{"formula": "InAl4P3As2", "sg": "R3m", "case": "(11-20) surface, 8.0 Å film", "xc": "PET-OMat-S (machine-learned potential)", "surface energy [J/m2]": 0.70}
{"formula": "La2O2Se", "sg": "P-3m1", "case": "(11-20) surface, 4.0 Å film", "xc": "GGA-PBE", "remark": "doubtful: it includes the strain energy of another functional's geometry", "surface energy [J/m2]": 0.72}
{"formula": "HfO2", "sg": "Pca21", "case": "(100) surface, 10.6 Å film", "xc": "LDA", "remark": "doubtful: it includes the strain energy of another functional's geometry", "surface energy [J/m2]": 1.99}
{"formula": "monoclinic AlNbO4", "sg": "C2/m", "case": "(100) surface, 17.5 Å film", "xc": "PET-MAD-S 1.6 (machine-learned potential)", "surface energy [J/m2]": 1.60}